Mn7 Pd1 (No. 225), -2% biaxial strain in the (001) plane
functional: r²SCAN
remark: doubtful
volume per atom: 15.4 Å³ per atom